Simulation summary

[r2SCAN with HSE06 band edges] ordered ZnSe0.25S0.75 (P-43m, no. 215), Fe atom occupying a Zn lattice site (FeZn), an ordered alloy (remark: this method missed its lab check on levels): zero phonon line (electron capture at charge +1) = 2.05 eV, relaxation energy (electron capture at charge +1) = 0.25 eV, mean phonon energy (electron capture at charge +1) = 31 meV, lower bound on the Huang Rhys factor (electron capture at charge +1) = 8.1, classical barrier to nonradiative capture (electron capture at charge +1) = 3.22 eV, emission width at 300 K (electron capture at charge +1) = 0.28 eV